DFT results

Crystal & Symmetry & Method & Result \\
\hline
Ni(H2PO4)2·2H2O & P21/c & r2SCAN+U+rVV10 & m$_{h}$* (∥ b) 2.7 m_e; m* of holes at 2° from the c-axis 3.6 m_e; hole eff. mass (2° from bc-plane normal) 16 m_e \\
SrSe$_{3}$ & P2$_{1}$, no. 4 & r2SCAN+rVV10 & hole mass along an axis tilted 11° from [10$\bar{1}$] 1.4 m_e; m$_{h}$* (∥ b) 1.8 m_e; hole eff. mass (20° from bc-plane normal) 2.0 m_e \\
HgPdS$_{2}$ & C2/c, no. 15 & r2SCAN+rVV10 & m$_{h}$* (∥ b) 1.3 m_e; hole mass along an axis tilted 6° from [101] 1.5 m_e; hole mass along an axis tilted 10° from [10$\bar{1}$] 2.3 m_e \\
RbHg$_{2}$F$_{5}$ & Cmcm, no. 63 & DFT (r2SCAN) & c-axis hole effective mass 1.2 m_e; m$_{h}$* (∥ b) 13 m_e; hole effective mass along [100] 18 m_e \\